Calculated properties

HSE06 run on CdSe [Fm-3m, cubic], Bi substitutional on Cd, site fraction 1/16 finished: near-Fermi-level density of states (DOS, window half-width ≈ 0.4 eV) = 0.085 states/eV per atom